- rhombohedral MgGa2HfO6 (R3, no. 146): MACE-MPA-0 (machine-learned potential) cell volume per atom 10.8 Å^3/atom
- Heusler FeCo2Ga, In_{Fe}, substituted fraction x = 1/8: PBEsol DOS near EF (about ±0.4 eV) 0.491 states/eV per atom, spin polarisation near the Fermi level -0.47 %, net spin magnetisation per cell 35.19 μ_B, maximum site-projected spin moment 2.786 μ_B
- trigonal Zr2Ti3NbN6 (P3m1, no. 156), Bi_{Zr} (site 1 of 2), substituted fraction x = 1/8: r²SCAN-L (remark: doubtful: it includes the strain energy of another functional's geometry) energy of substitution 7.50 eV
- orthorhombic BaHg2(1 1 0) slab (Imma, no. 74), 8.6 Å thick layer: r²SCAN average nearest-neighbor distance 3.169 Å, film thickness t from the outermost nuclear positions 7.904 Å, minimum atomic pair distance r_min 3.005 Å